addition reaction WOF4 + Si2H6 → W(SiH3O)(SiH3)F4 in the gas phase / transition-state theory with Eckart tunneling on r²SCAN-D4//ωB97X-D3(BJ) (ωB97X-V for some structures) (remark: not checked against measurements; may be far slower at low pressure) / log₁₀[k_∞(100 °C)/(cm³ molec⁻¹ s⁻¹)] -36.3 / log₁₀[k_∞(200 °C)/(cm³ molec⁻¹ s⁻¹)] -31.6 / log₁₀[k_∞(300 °C)/(cm³ molec⁻¹ s⁻¹)] -28.6 / log₁₀[k_∞(400 °C)/(cm³ molec⁻¹ s⁻¹)] -26.4
gas-phase conversion of SiH2I2 to SiH2ISiCl3 via silylation by SiHCl3 with release of HI / transition-state theory with Eckart tunneling on r²SCAN-D4//ωB97X-D3(BJ) (remark: not checked against measurements) / log₁₀[k_∞(100 °C)/(cm³ molec⁻¹ s⁻¹)] -44.0 / log₁₀[k_∞(200 °C)/(cm³ molec⁻¹ s⁻¹)] -37.8 / log₁₀[k_∞(300 °C)/(cm³ molec⁻¹ s⁻¹)] -33.8 / log₁₀[k_∞(400 °C)/(cm³ molec⁻¹ s⁻¹)] -30.9
gas-phase insertion Ru(CH3)Cp(CO)2 + SiF2 → Ru(SiF2CH3)Cp(CO)2 / transition-state theory with Eckart tunneling on PW6B95-D3(BJ)//ωB97X-D3(BJ) (remark: the same calculation in ωB97M-V missed its lab check on rates; one step's saddle wasn't found in DFT; may be far slower at low pressure) / log₁₀[k_∞(100 °C)/(cm³ molec⁻¹ s⁻¹)] -24.7 / log₁₀[k_∞(200 °C)/(cm³ molec⁻¹ s⁻¹)] -22.6 / log₁₀[k_∞(300 °C)/(cm³ molec⁻¹ s⁻¹)] -21.2 / log₁₀[k_∞(400 °C)/(cm³ molec⁻¹ s⁻¹)] -20.2
gas-phase ligand-exchange reaction HfI4 + GeH4 → HfHI3 + GeH3I / transition-state theory with Eckart tunneling on PBE0-D3(BJ)//ωB97X-D3(BJ) (remark: not checked against measurements) / log₁₀[k_∞(100 °C)/(cm³ molec⁻¹ s⁻¹)] -29.1 / log₁₀[k_∞(200 °C)/(cm³ molec⁻¹ s⁻¹)] -25.8 / log₁₀[k_∞(300 °C)/(cm³ molec⁻¹ s⁻¹)] -23.6 / log₁₀[k_∞(400 °C)/(cm³ molec⁻¹ s⁻¹)] -22.0
the gas-phase protolysis MoCl3F2 + HF → MoCl2F3 + HCl / transition-state theory with Eckart tunneling on r²SCAN-D4//ωB97X-D3(BJ) (remark: the same calculation in ωB97M-V missed its lab check on rates; overstated, as the saddle lies below the reactants) / log₁₀[k_∞(100 °C)/(cm³ molec⁻¹ s⁻¹)] -10.9 / log₁₀[k_∞(200 °C)/(cm³ molec⁻¹ s⁻¹)] -11.4 / log₁₀[k_∞(300 °C)/(cm³ molec⁻¹ s⁻¹)] -11.7 / log₁₀[k_∞(400 °C)/(cm³ molec⁻¹ s⁻¹)] -11.8
gas-phase reaction Zr(N(CH3)2)4 + Si2H6 → ZrH(N(CH3)2)3 + CH3N(CH3)SiH2SiH3 / transition-state theory with Eckart tunneling on ωB97M-V//ωB97X-D3(BJ) (remark: not checked against measurements) / log₁₀[k_∞(100 °C)/(cm³ molec⁻¹ s⁻¹)] -18.7 / log₁₀[k_∞(200 °C)/(cm³ molec⁻¹ s⁻¹)] -18.1 / log₁₀[k_∞(300 °C)/(cm³ molec⁻¹ s⁻¹)] -17.7 / log₁₀[k_∞(400 °C)/(cm³ molec⁻¹ s⁻¹)] -17.3
gas-phase proton-transfer reaction MoCl5 + PH3 → Mo(PH2)Cl4 + HCl / transition-state theory with Eckart tunneling on CCSD(T)//ωB97X-D3(BJ) (remark: the same calculation in ωB97M-V missed its lab check on rates; its basis overbinds saddles with such heavy atoms, so the barrier is probably too low) / log₁₀[k_∞(100 °C)/(cm³ molec⁻¹ s⁻¹)] -22.1 / log₁₀[k_∞(200 °C)/(cm³ molec⁻¹ s⁻¹)] -20.4 / log₁₀[k_∞(300 °C)/(cm³ molec⁻¹ s⁻¹)] -19.2 / log₁₀[k_∞(400 °C)/(cm³ molec⁻¹ s⁻¹)] -18.4
gas-phase proton-transfer reaction SiH3N(CH3)2 + CH3C(O)OH → SiH3OC(CH3)(O) + HN(CH3)2 / transition-state theory with Eckart tunneling on PW6B95-D3(BJ)//ωB97X-D3(BJ) (remark: the same calculation in ωB97M-V missed its lab check on rates; overstated, as the saddle lies below the reactants) / log₁₀[k_∞(100 °C)/(cm³ molec⁻¹ s⁻¹)] -13.2 / log₁₀[k_∞(200 °C)/(cm³ molec⁻¹ s⁻¹)] -13.7 / log₁₀[k_∞(300 °C)/(cm³ molec⁻¹ s⁻¹)] -14.0 / log₁₀[k_∞(400 °C)/(cm³ molec⁻¹ s⁻¹)] -14.1